Simulation summary

[rev-vdW-DF2] (101) surface of α-cristobalite SiO2 with 4.9 Q³ silanols/nm², band of the torsion of OH bonded to Hf (one mode per cell) at the reacting site after the step O-Hf(NEtMe)(OH)2* + H2O → O-Hf(OH)3* + HNEtMe (earlier: Hf(NEtMe)4 binds at O-H and loses NEtMe as HNEtMe, then H2O replaces the grafted group's NEtMe with OH, releasing HNEtMe (twice)), A_cell = 1.6 nm² (remark: such values missed their lab check in r2SCAN+rVV10; the product may have lower forms; less sure, as it couples to atoms that were held): harmonic wavenumber = 439 cm-1